First-principles data

Al2C3Nb5 (space group No. 166) / SevenNet-l3i5 (machine-learned potential) / lowest optical phonon at the zone centre (negative if imaginary): 52.53 cm⁻¹
Y3InN4 (space group R-3m) / r2SCAN meta-GGA / lowest optical phonon at the zone centre (negative if imaginary): 86.84 cm⁻¹